Calculated properties

formula, system, method, iridium–ammonia bond length [Å]
[Ir(NH3)6]3+ in water, "octahedrally coordinated, singlet spin state", B3LYP-D4/C-PCM with no outer waters, 2.106